First-principles data

A germanium substitutional on niobium (Ge_Nb) in triclinic Nb2O5 (space group P-1) (substituted fraction x = 1/8) was studied in PET-OMat-S (machine-learned potential), where its substitution energy E_sub equals 5.57 eV.

Within PBEsol, a hafnium substitutional on tantalum (Hf_Ta) in tetragonal TiTaMo2 (space group P4/mmm) (substituted fraction x = 1/8) is found to have a substitution energy E_sub of 0.56 eV.

A lutetium dopant on an antimony site (site 1 of 2) in trigonal GeSb4Te7 (1 in 12) was studied in rVV10 (remark: doubtful), where its substitution energy E_sub equals -2.56 eV.

A titanium substitutional on aluminum (Ti_Al) in 2H-CuAlO2 (substituted fraction x = 1/18) was studied in r²SCAN+rVV10 (remark: doubtful: the run may have ended in a false, metastable or unconverged electronic or spin state), where its substitution energy E_sub equals 1.42 eV.

An arsenic substitutional on nitrogen (As_N) in hexagonal Ti3GeN2 (space group P63/mmc) (substituted fraction x = 1/16) was studied in PET-OMAD-S (machine-learned potential), where its substitution energy E_sub equals 5.33 eV.

Within mBEEF, a palladium substitutional on lithium (Pd_Li) in ilmenite-type LiNbO3 (substituted fraction x = 1/8) (remark: doubtful: it includes the strain energy of another functional's geometry) is found to have a substitution energy E_sub of 5.20 eV.

Within PBEsol, Ti substituting for Hf (site 2 of 2) in SrHf3As4 (space group P63/mmc) (1 in 18) is found to have a substitution energy E_sub of 0.42 eV.

A phosphorus substitutional on oxygen (P_O) (site 2 of 4) in monoclinic CaTiGe2O7 (space group C2) (substituted fraction x = 1/21) was studied in r2SCAN, where its substitution energy E_sub equals 6.10 eV.

Within vdW-DF, a zinc substitutional on copper (Zn_Cu) in orthorhombic AgCuIn4 (space group Fmmm) (substituted fraction x = 1/4) (remark: doubtful: it includes the strain energy of another functional's geometry) is found to have a substitution energy E_sub of -0.04 eV.

Within r2SCAN, a germanium substitutional on carbon (Ge_C) (site 2 of 5) in orthorhombic Zr2Ta2MoC5 (space group Imm2) (substituted fraction x = 1/15) is found to have a substitution energy E_sub of 2.35 eV.

A tellurium substitutional on selenium (Te_Se) (site 3 of 4) in triclinic TaMo3S4Se4 (space group P1) (substituted fraction x = 1/8) was studied in BEEF-vdW (remark: doubtful: it includes the strain energy of another functional's geometry), where its substitution energy E_sub equals 0.60 eV.

Within r2SCAN, a tin substitutional on bismuth (Sn_Bi) in tetragonal Sr4PBiO (space group I4mm) (substituted fraction x = 1/5) (remark: doubtful) is found to have a substitution energy E_sub of 1.67 eV.

A silver substitutional on gallium (Ag_Ga) in zinc-blende GaN (space group F-43m) (substituted fraction x = 1/16) was studied in PET-OMat-S+D3(BJ) (machine-learned potential), where its substitution energy E_sub equals 5.64 eV.

An iodine substitutional on tellurium (I_Te) in trigonal HfTiSe3Te (space group P3m1) (substituted fraction x = 1/4) was studied in r²SCAN+SOC (remark: doubtful: it includes the strain energy of another functional's geometry), where its substitution energy E_sub equals -0.15 eV.

Within PET-OMAD-S (machine-learned potential), Sn substituting for Bi in Cu4BiP10 (space group R3m) (1 in 4) is found to have a substitution energy E_sub of -0.59 eV.

Within r2SCAN, W substituting for Sn in Cu2HgSnTe4 (space group I-42m) (1 in 4) is found to have a substitution energy E_sub of 2.33 eV.

Within r2SCAN, an arsenic substitutional on oxygen (As_O) (site 5 of 5) in orthorhombic BaTiO3 (space group C2221) (substituted fraction x = 1/18) is found to have a substitution energy E_sub of 7.48 eV.

Y substituting for Ru in B2 RuAl (space group Pm-3m) (1 in 16) was studied in r²SCAN+SOC, where its substitution energy E_sub equals 1.66 eV.

Bi substituting for Pb (site 3 of 3) in Pb3TiSn2O9 (space group P3m1) (1 in 6) was studied in PBEsol, where its substitution energy E_sub equals 1.49 eV.

A germanium substitutional on aluminum (Ge_Al) in B2 CoAl (substituted fraction x = 1/16) was studied in optB88-vdW (remark: doubtful: it includes the strain energy of another functional's geometry), where its substitution energy E_sub equals 1.53 eV.

Within vdW-DF-cx, W substituting for Mo in TaMoS3Te (space group P2/m) (1 in 4) (remark: doubtful: it includes the strain energy of another functional's geometry) is found to have a substitution energy E_sub of 0.32 eV.

A chlorine substitutional on fluorine (Cl_F) in monoclinic CsHF (space group C2/m) (substituted fraction x = 1/8) was studied in PBEsol, where its substitution energy E_sub equals 1.51 eV.

A tin substitutional on arsenic (Sn_As) (site 1 of 2) in orthorhombic Ga4As3Sb (space group Pmm2) (substituted fraction x = 1/12) was studied in PBEsol+D3(BJ) (remark: doubtful: it includes the strain energy of another functional's geometry), where its substitution energy E_sub equals 1.02 eV.

Within PBEsol, an arsenic substitutional on nitrogen (As_N) (next to 3 Ca and 3 Zr) in rhombohedral Ca4Zr3TaN8 (space group R-3m) (substituted fraction x = 1/16) is found to have a substitution energy E_sub of 3.97 eV.